With rev-vdW-DF2, we obtain for the band of the antisymmetric Si-O stretch of O bonded to two Si (mixed with the Si-O stretch of OH bonded to Si; bend of OH bonded to Si; the lower in wavenumber of 2 such; 2 modes per cell) at the reacting site after the step O-H* + O-Si(nPr)Cl2* → (O)2Si(nPr)Cl* + HCl (earlier: Si(nPr)Cl3 binds at O-H and loses Cl as HCl) on amorphous SiO2 slab bearing 4.1 OH per square nanometer of surface (supercell cross-section 1.5 nm²) (remark: one small patch, and a learned potential made the glass; the product may have lower forms) a mean bond length ⟨r⟩ of the stretching bonds of 1.666 angstrom.

Calculations on the band of the C-O stretch of CO bonded to Ru (one mode per cell) at the reacting site after the step CoCp(CO)2 → Co(C5H5)(CO)* + CO* on clean Ru(0001) (supercell cross-section 1.0 nm²) with DFT-PBEsol (remark: the product may have lower forms) yield a mean bond length ⟨r⟩ of the stretching bonds of 1.164 angstrom.

With r2SCAN+rVV10, we obtain for the band of the Mo-O stretch of O bonded to Hf and Mo (one mode per cell) at the reacting site after the step MoCl5 → MoCl4* + Cl* on bare monoclinic HfO2(-111) (1.3 nm² cell) (remark: the product may have lower forms) a mean bond length ⟨r⟩ of the stretching bonds of 1.746 angstrom and a bond-parallel Cartesian force constant k∥ between the two bonded atoms of 32.5 eV/Å².

With DFT-PBEsol, we obtain for the band of the Al-C stretch of CH3 bonded to Al and Mo (mixed with the Mo-C stretch of CH3 bonded to Al and Mo; one mode per cell) at the reacting site after the step AlMe3 → AlMe2* + Me* on clean Mo(110) (supercell cross-section 1.1 nm²) (remark: the product may have lower forms) a mean bond length ⟨r⟩ of the stretching bonds of 2.108 angstrom.